{"compound": "Tl2CuBrCl3", "space_group": "Immm", "method": "r2SCAN+rVV10", "first-neighbor distance r(Cu–Cl) [Å]": 2.35, "first-neighbor distance r(Cu–Br) [Å]": 2.54, "first-neighbor distance r(Tl–Cl) [Å]": 3.12}
{"compound": "ordered Ba0.5Sr0.5Cu", "space_group": "P-6m2, no. 187", "method": "r2SCAN+rVV10", "minimum Cu–Cu interatomic distance [Å]": 2.50, "first-neighbor distance r(Sr–Cu) [Å]": 3.18, "first-neighbor distance r(Ba–Cu) [Å]": 3.28}
{"compound": "FrAg2Br3", "space_group": "Cmcm, no. 63", "method": "r2SCAN+rVV10", "first-neighbor distance r(Ag–Br) [Å]": 2.65, "first-neighbor distance r(Fr–Br) [Å]": 3.71}
{"compound": "MgPd7Te2", "space_group": "I4/mmm", "method": "r²SCAN", "first-neighbor distance r(Pd–Te) [Å]": 2.67, "first-neighbor distance r(Mg–Pd) [Å]": 2.78, "minimum Pd–Pd interatomic distance [Å]": 2.78}
{"compound": "MgZrPt2Al2", "space_group": "P-3m1, no. 164", "method": "r²SCAN", "first-neighbor distance r(Pt–Al) [Å]": 2.54, "first-neighbor distance r(Mg–Al) [Å]": 2.84, "first-neighbor distance r(Zr–Pt) [Å]": 2.95}
{"compound": "Cs2Pb2O3", "space_group": "I213", "method": "r2SCAN+rVV10", "first-neighbor distance r(Pb–O) [Å]": 2.17, "first-neighbor distance r(Cs–O) [Å]": 3.13}
{"compound": "C7H14ClN10NdO6", "space_group": "P-1, no. 2", "method": "r2SCAN+rVV10", "first-neighbor distance r(O–H) [Å]": 0.98, "first-neighbor distance r(N–H) [Å]": 1.01, "first-neighbor distance r(C–H) [Å]": 1.09, "first-neighbor distance r(C–O) [Å]": 1.25, "minimum N–N interatomic distance [Å]": 1.28, "first-neighbor distance r(C–N) [Å]": 1.33}
{"compound": "KNp2Cl8", "space_group": "P-1", "method": "r2SCAN+U", "first-neighbor distance r(Np–Cl) [Å]": 2.74, "first-neighbor distance r(K–Cl) [Å]": 3.24}
{"compound": "MnPtGa", "space_group": "P-62m, no. 189", "method": "r²SCAN", "first-neighbor distance r(Pt–Ga) [Å]": 2.58, "first-neighbor distance r(Mn–Pt) [Å]": 2.72}
{"compound": "Na2Pu2O7", "space_group": "P21/m, no. 11", "method": "r2SCAN+U", "first-neighbor distance r(Pu–O) [Å]": 1.82, "first-neighbor distance r(Na–O) [Å]": 2.35}
{"compound": "MgZr2Pd2", "space_group": "P42/mnm, no. 136", "method": "r²SCAN", "first-neighbor distance r(Zr–Pd) [Å]": 2.74, "first-neighbor distance r(Mg–Pd) [Å]": 2.98}
{"compound": "NbRu3Al2", "space_group": "P4/mmm, no. 123", "method": "r²SCAN", "first-neighbor distance r(Ru–Al) [Å]": 2.59, "first-neighbor distance r(Nb–Ru) [Å]": 2.66}
{"compound": "Sb2O2BrCl", "space_group": "P4mm, no. 99", "method": "r2SCAN+rVV10", "first-neighbor distance r(Sb–O) [Å]": 2.25, "first-neighbor distance r(Sb–Cl) [Å]": 2.99, "first-neighbor distance r(Sb–Br) [Å]": 3.09}
{"compound": "FrBaAsSe4", "space_group": "P21/m", "method": "r2SCAN+rVV10", "first-neighbor distance r(As–Se) [Å]": 2.29, "first-neighbor distance r(Ba–Se) [Å]": 3.26, "first-neighbor distance r(Fr–Se) [Å]": 3.73}
{"compound": "RaGeF6", "space_group": "R-3", "method": "r²SCAN", "first-neighbor distance r(Ge–F) [Å]": 1.80, "first-neighbor distance r(Ra–F) [Å]": 2.87}
{"compound": "BaZnGa", "space_group": "P-1, no. 2", "method": "r²SCAN", "first-neighbor distance r(Zn–Ga) [Å]": 2.45, "first-neighbor distance r(Ba–Zn) [Å]": 3.44}